[r2SCAN+D3(BJ)-ATM] La₄Pt (space group I4/m, #87), neutral C interstitial, 25 atoms per supercell, pure elements as reference: defect formation energy = -0.26 eV
[hybrid DFT (HSE06)] Al₂PSb (space group I4̄2d, #122), substitutional Se impurity at the Sb site, site fraction 1/10 (remark: doubtful: it includes the strain energy of another functional's geometry): substitution energy = 0.02 eV
[PET-OMAD-S (machine-learned potential)] Ag₃Al₂Sc (space group P6₃/mmc, #194), neutral C interstitial, 36 atoms per supercell, pure elements as reference: defect formation energy = 0.97 eV
[EAM (force field)] Co₃FeNi₂ (space group P3m1, #156), (112̄0)-oriented surface, 6.1 Å thick layer: surface energy = 2.12 J/m2
[PET-OMat-S (machine-learned potential)] Zr4SnS8 (space group R-3m), neutral S interstitial, 26-atom cell, from the pure elements: defect formation energy = 0.95 eV
[r2SCAN+D3(BJ)] Cd₂MgO₄Zn (space group Cm, #8): calculated widest gap near the Fermi level = 0.950 eV, calculated gap between filled and empty levels = 0.950 eV
[PBEsol+DMFT] MgNi2In (space group P63/mmc), (10-10) surface, 3.7 Å film: calculated band gap = 0.00 eV
[DFT (PBEsol)] BiGeLiTe₃ (space group P3m1, #156) (remark: doubtful): mean electron mass = 0.21 m_e
[hybrid DFT (HSE06)] GaRhY (space group Pnma, #62), neutral Ga on the Rh site, periodic cell with 24 atoms: density of states within about 0.4 eV of the Fermi level = 0.411 states/eV per atom
[GAM] In₃N₈Sc₄Y (space group Pm, #6), substitutional P impurity at the N site (site 5 of 8), site fraction 1/16: calculated widest gap near the Fermi level = 0.885 eV, calculated gap between filled and empty levels = 0.885 eV
[DFT (r2SCAN)] stannite Cu₂GeTe₄Zn, substitutional Pt impurity at the Cu site, site fraction 1/10: lattice constant a = 6.040 Å, lattice constant c = 12.00 Å, mean distance from the doped site to its 4 nearest neighbours = 2.587 Å, change in volume per atom = 0.422 %
[DFT-LDA] Ca4O3F2 (space group C2/m), (001) surface, 14.3 Å film: electron affinity = 1.63 eV
[HISS] Co₄MnY (space group F4̄3m, #216): density of states within about 0.4 eV of the Fermi level = 0.291 states/eV per atom, spin polarisation near the Fermi level = 3.67 %, largest spin moment on one atom = 4.265 μB
[DFT (PBEsol)] Ce₄F₄Se₃Te (space group I4mm, #107): net moment = 0.32 μB/atom
[hybrid DFT (HSE06)] PtPd4Bi, (010) film, about 8 Å thick (on the ordered crystal's own axes), with Au for the outermost Pd: work function = 4.97 eV
[optB88-vdW] InPt (space group Pm3̄m, #221): density of states within about 0.4 eV of the Fermi level = 0.401 states/eV per atom